First-principles data

WSSe, sheet, two layers, parallel, Se over a hollow by r2SCAN+rVV10 (remark: doubtful) => E_vac − E_VBM 5.83 eV
NiPdAgSn (P4/nmm), superlattice with 1/1 periodicity by PBE => mean atomic volume 16.2 A^3/atom
Y2Ag2MgSn (P3m1), 2 + 2 superlattice by AM05 (remark: doubtful: it includes the strain energy of another functional's geometry) => formation energy per atom -0.38 eV per atom
lead(II) bromide, two-dimensional crystal by r2SCAN+rVV10 => E_vac − E_VBM 7.33 eV